Calculated properties

PET-OMat-S (machine-learned potential) predicts that Hf2Au8Zn in Immm has a lowest optical phonon at the zone centre (negative if imaginary) of -39.45 cm⁻¹. rVV10 predicts that Hf2SnS6 in P-31m has a shear modulus (Hill average) of 20.57 GPa, a Young's modulus (Hill average) of 52.00 GPa, an elastic constant C11 of 117.9 GPa, an elastic constant C12 of 33.24 GPa and an elastic constant C13 of 12.16 GPa. r²SCAN+rVV10 gives MnNi4Si6 in I-42m a density of states within about 0.4 eV of the Fermi level of 0.332 states/eV per atom, a spin polarisation near the Fermi level of -9.26 % and a largest spin moment on one atom of 3.958 μB. PBEsol predicts that a (100)-oriented surface of TiIr2Ga in I4/mmm (d_slab = 6.1 Å) has a surface energy of 2.7 J/m2. PET-OMAD-S (machine-learned potential) predicts that CdHgSeTe in Cm has a bulk modulus of 45 GPa. PBEsol predicts that a (110)-oriented surface of CdZnTe2 in Pmc2_1 (d_slab = 11.5 Å) has a computed smallest direct gap of 1.408 eV. PBEsol gives a bromine dopant on an oxygen site (Br(O)) (site 1 of 2) in orthorhombic perovskite scandium aluminate (site fraction 1/24) a net spin moment of the cell of 1 μB. r²SCAN+rVV10+SOC predicts that Ag3In4Sn in P3m1 (remark: doubtful) has a density of states within about 0.4 eV of the Fermi level of 0.357 states/eV per atom.